monoclinic BiSbSe<sub>2</sub>Te in C2/m, two-dimensional structure, 1L by vdW-DF-cx → electron effective mass m* 0.11 m_0
orthorhombic PbI<sub>2</sub> in Cmce, two-dimensional structure, 3-layer slab by LDA → electron effective mass m* 0.25 m_0
monoclinic CdMnCl<sub>4</sub> in C2/m, two-dimensional structure, 1L by rev-vdW-DF2 (remark: doubtful) → electron effective mass m* 1.16 m_0
rock-salt BaTe in Fm-3m by PBEsol → electron effective mass m* 0.35 m_0
Pb2ZrTiO6 in Imm2 by mBJ → electron effective mass m* 1.17 m_0
HfZr2Ni3Sn3 in Imm2 by PBE (remark: doubtful) → electron effective mass m* 0.54 m_0
orthorhombic B<sub>3</sub>As<sub>2</sub>N in Cmc2<sub>1</sub> by GFN1-xTB (tight binding) → electron effective mass m* 0.34 m_0
CdSnGe2O7 in C2 by r2SCAN → electron effective mass m* 0.25 m_0
GaAlB2N4 in Cm by PBE → electron effective mass m* 0.70 m_0
trigonal ordered GaTe<sub>0.5</sub>Se<sub>0.5</sub> in P3m1 by r2SCAN → electron effective mass m* 0.12 m_0
rhombohedral ordered Na<sub>0.5</sub>Li<sub>0.5</sub>TaO<sub>3</sub> in R3 by PBE → electron effective mass m* 0.90 m_0
Bi2VSbO8 in P-1 by PBE → electron effective mass m* 0.52 m_0
triclinic TiGeSi<sub>2</sub>N<sub>4</sub>O<sub>2</sub> in P1 by optB86b-vdW (remark: doubtful) → electron effective mass m* 1.44 m_0
monoclinic ZrSn<sub>2</sub>S<sub>6</sub> in C2/m, two-dimensional structure, 1L by LDA → electron effective mass m* 0.57 m_0
monoclinic ordered W<sub>0.25</sub>Mo<sub>0.75</sub>Te<sub>0.25</sub>SSe<sub>0.75</sub> in Pm by r²SCAN+rVV10 (remark: doubtful) → electron effective mass m* 0.61 m_0
SnGe3I8 in R-3m by rVV10 → electron effective mass m* 0.30 m_0